First-principles data

PBEsol predicts that Si: silicon with 2 C, 1 Ge and 1 H added, and 1 Si removed, in charge state −1, structure 99f99c has a ΔE vs. initial structure of 0.85 eV.

PBEsol gives HfO2: polar orthorhombic HfO2 with 1 Al added, and 1 Hf and 2 O removed, in charge state +1, structure c3fa22 a ΔE vs. initial structure of -0.15 eV.